Simulation summary

formula & space group & system & method & n-type Seebeck coefficient S (10¹⁹ cm⁻³, 300 K, DOS-proportional scattering) [μV K⁻¹] & S (p = 10¹⁹ cm⁻³, T = 300 K, 1/τ ∝ DOS) [μV K⁻¹] \\
\hline
PbBiSbTe & R3m & temperature: 300, bands: hse06, doping: 19 & Boltzmann transport with scattering in proportion to the density of states (r²SCAN's bands fitted to HSE06's, with spin-orbit coupling) & -20 & 41 \\
SrZrN$_{2}$ & R$\bar{3}$m & temperature: 300, bands: hse06, doping: 19 & Boltzmann transport with scattering in proportion to the density of states (r²SCAN's bands fitted to HSE06's, with spin-orbit coupling) & -221 & 180 \\
PbS (lead sulphide) & Cmcm & temperature: 300, bands: hse06, doping: 19 & Boltzmann transport with scattering in proportion to the density of states (r²SCAN's bands fitted to HSE06's, with spin-orbit coupling) & -121 & 150 \\
KAg$_{3}$Sn$_{4}$Ge$_{3}$Si$_{3}$As$_{12}$ & R3 & temperature: 300, bands: hse06, doping: 19 & Boltzmann transport with scattering in proportion to the density of states (r²SCAN's bands fitted to HSE06's, with spin-orbit coupling) & -118 & 318 \\
As2Te3 & P21/c & temperature: 300, bands: hse06, doping: 19 & Boltzmann transport with scattering in proportion to the density of states (r²SCAN's bands fitted to HSE06's, with spin-orbit coupling) & -298 & 292 \\